Computed values

orthorhombic Zr4SnC2 (Cmcm, no. 63) | r2SCAN | mean interband ε2 from 800 to 2500 nm: 26